First-principles data

corderoite (Hg3S2Cl2), at T = 300 K / r2SCAN+rVV10 / frequency below which heat is carried (50%): 14 cm-1 / frequency below which heat is carried (90%): 44 cm-1
MoW3Se4S4 [P3m1], at T = 600 K / r2SCAN+rVV10 / frequency below which heat is carried (50%): 92 cm-1 / frequency below which heat is carried (90%): 136 cm-1
Ga2Mg2SeS4 [P-3m1], at T = 300 K / r2SCAN+rVV10 / frequency below which heat is carried (50%): 72 cm-1 / frequency below which heat is carried (90%): 124 cm-1
ZnAl10O16 [R3m], at 300 K / r²SCAN / frequency below which heat is carried (50%): 97 cm-1 / frequency below which heat is carried (90%): 226 cm-1
ZnSrAsF [P4/nmm], at T = 300 K / r²SCAN / frequency below which heat is carried (50%): 53 cm-1 / frequency below which heat is carried (90%): 156 cm-1
V2Ca2O7 [C2/m], at T = 300 K / r²SCAN / frequency below which heat is carried (50%): 63 cm-1 / frequency below which heat is carried (90%): 244 cm-1
CrBeSm3S7 [P63], at T = 600 K / r²SCAN / frequency below which heat is carried (50%): 39 cm-1 / frequency below which heat is carried (90%): 156 cm-1
PtCuBi2O6 [P21/c], at T = 300 K / r²SCAN / frequency below which heat is carried (50%): 42 cm-1 / frequency below which heat is carried (90%): 127 cm-1